Computed values

With r2SCAN meta-GGA, we obtain for an O atom (bonded to 2 In and 3 Zn; 3.34 Å from the defect) at interstitial H (charge +1; as a hydroxyl; nearest metals Ga at 2.4 Å, Ga at 2.6 Å, Zn at 2.6 Å, Zn at 2.9 Å and Ga at 3.0 Å) in low-density amorphous InGaZnO₄ (5.53 g/cm³) (remark: such values missed their lab check; a learned potential made the glass) a ¹⁷O QCC (C_Q) of -1.32 MHz and an EFG asymmetry parameter η of 0.81.